Zr₂Ti₃Sn₄ (P2₁/c)
functional: r²SCAN
Zr 4d PDOS per atom integrated over occupied states: 3.2
centre of gravity of the occupied Zr 4d states with respect to the Fermi energy: -1.78 eV
Ti 3d PDOS per atom integrated over occupied states: 3.0
centre of gravity of the occupied Ti 3d states with respect to the Fermi energy: -1.35 eV
Sn 5s PDOS per atom integrated over occupied states: 1.3
centre of gravity of the occupied Sn 5s states with respect to the Fermi energy: -7.98 eV

NbAu (P4/mmm)
functional: r²SCAN
real part of the dielectric constant at a wavelength of 633 nm: -6.5
optical dielectric constant (imaginary part, 633 nm): 18

Tl4AgZn3F12 (Im-3m)
functional: r²SCAN
volume per atom: 14.7 Å³/atom

ordered Cd₀.₆Zn₀.₄Te₀.₂Se₀.₈ (Imm2)
functional: r2SCAN+rVV10
modulus of elasticity in shear: 18.8 GPa
E: 50.7 GPa
Poisson's ratio: 0.35
volumetric mass density: 5.64 g/cm³
modulus of hydrostatic compression: 54.5 GPa
universal elastic anisotropy (AU): 1.1

ErAgPb (P6̄2m)
functional: r²SCAN
interband ε2 at 3 eV: 19
interband ε2 at 5 eV: 7.2

Ti₃Au₂Ga₃ (Immm)
functional: r²SCAN
Ti 3d PDOS at EF (states/eV/Ti atom): 1.07
Au 5d PDOS at EF (states/eV/Au atom): 0.13
Ga 4s PDOS at EF (states/eV/Ga atom): 0.032
Ga 4p PDOS at EF (states/eV/Ga atom): 0.19

C₁₀H₂Cl₄F₃NO₂ (P1̄)
functional: r2SCAN+rVV10
me*: 20.00 mₑ

La2Ni3As4 (P-4m2)
functional: r²SCAN
calculated energy gap: 0.00 eV

SrPd₂Si₂ (P4/nmm)
functional: r²SCAN
bulk elastic modulus: 100 GPa

InIrF₆ (C2/m)
functional: r2SCAN+rVV10
Pugh ratio (K/G): 2.35
longitudinal acoustic velocity: 3.57 km/s
transverse wave speed cT: 1.86 km/s
average sound velocity: 2.08 km/s
θD: 263 K
minimum lattice contribution to the thermal conductivity: 0.73 W/mK

Nb₂VRu (P4/mmm), 99Ru Mössbauer spectrum
functional: r²SCAN
Ru Mössbauer shift δ (w.r.t. Ru metal): 0.04 mm/s
Ru Mössbauer quadrupole coupling constant e²qQ: -0.30 mm/s
ruthenium electric field gradient (Vzz): -3.91 ×10²¹ V/m²
electric field gradient asymmetry η at the ruthenium nucleus: 0.00

NaMgIn₂Cl₅ (Cmc2₁)
functional: r2SCAN+rVV10
magnitude of e²qQ/h at the Mg site: 2.02 MHz
highest NQR transition frequency for Mg: 0.600 MHz

YPdF5 (P-1)
functional: r²SCAN
elastic tensor component C24: -4.0 GPa
elastic tensor component C25: -0.3 GPa
elastic tensor component C26: -4.7 GPa
elastic tensor component C34: 3.1 GPa
elastic tensor component C35: -11.8 GPa
elastic tensor component C36: -4.4 GPa

LaCeTi₂O₆ (Pmn2₁)
functional: r2SCAN+U
Nv at 300 K: 3.7e+20 cm^-3
ΔE to next VB (same spin): 0.00 eV

Ba2Au2SnAs (P-6m2)
functional: r²SCAN
interband ε2 at 0.5 eV: 8.9
interband ε2 at 0.75 eV: 5.3
interband ε2 at 1 eV: 8.6
interband ε2 at 1.25 eV: 17
interband ε2 at 1.5 eV: 18
interband ε2 at 2 eV: 11

Sc2MgGaC (P4/mmm)
functional: r²SCAN
C 2p PDOS per atom integrated over occupied states: 3.8
centre of gravity of the occupied C 2p states with respect to the Fermi energy: -2.39 eV

Y₈Cu₇MgO₂₀ (P1)
functional: r2SCAN+U
net spin moment: 0.03 μB/atom

Zr₃SiC (Cmcm)
functional: r²SCAN
ΔHf: -0.88 eV per atom

SrPtF6 (R-3m)
functional: r²SCAN
ΔHf: -2.62 eV per atom

Mg₂ZnAs₂ (P3m1)
functional: r2SCAN shifted to the HSE06 gap
calculated onset–gap separation (E_onset − E_gap): 0.42 eV
photon energy at which the direct absorption coefficient reaches 10 μm⁻¹: 2.52 eV
absorption coefficient at 589 nm from direct transitions: 3.3 per μm
ideal solar cell efficiency for a 0.5 μm thick absorber with direct absorption only: 20.3 %

C₂₀H₂₄N₂O₆ (P1̄)
functional: r2SCAN+rVV10 shifted to the HSE06 gap
n∞: 1.87
ε_inf: 3.50
refractive index n (λ = 589 nm): 2.05
optical birefringence (λ → ∞): 0.728
birefringence at 589 nm: 1.098
photon energy at which the direct absorption coefficient reaches 1 μm⁻¹: 2.95 eV

TiBiSb (Fmmm)
functional: r²SCAN
Fermi-level density of states: 0.29 per eV per atom

HgBeSe₂ (P4̄m2)
functional: r²SCAN
elastic tensor component C11: 101 GPa
elastic tensor component C12: 30.0 GPa
elastic tensor component C13: 52.1 GPa
elastic tensor component C33: 98.5 GPa
elastic tensor component C44: 32.5 GPa
elastic tensor component C66: 17.3 GPa

BaScMgBi₂ (I4̄m2)
functional: r2SCAN+rVV10
elastic tensor component C11: 70.0 GPa
elastic tensor component C12: 25.2 GPa
elastic tensor component C13: 23.1 GPa
elastic tensor component C33: 59.7 GPa
elastic tensor component C44: 13.6 GPa
elastic tensor component C66: 29.6 GPa